a free-standing (-111) slab of monoclinic (P21/c) HfO2 with 6 cation layers (bare, doped with 1 Mg for Hf and 1 O vacancy per 44 Å² cell, dopants in the second cation layer) was studied in r2SCAN+rVV10 (remark: not checked against measurements), where its solution energy (taking up rock-salt MgO and giving off monoclinic HfO2) equals 1.888 eV per Mg and its change on doping in the vacuum-level step (face near the dopants minus far face) equals 0.17 eV. a freestanding corundum-type Al2O3 (α phase, R-3c) nanosheet with (10-10) faces and a thickness of 8 cation layers (indexed on a 4.8 × 4.8 × 13.0 Å cell, 2×1 cell, bare, doped with 2 Mg for Al and 1 O vacancy per 123 Å² cell, dopants in the middle layers) was studied in r2SCAN+rVV10 (remark: not checked against measurements), where its solution energy (taking up rock-salt MgO and giving off corundum) equals 0.709 eV per Mg and its magnitude of the change on doping in the vacuum-level step equals 0.08 eV.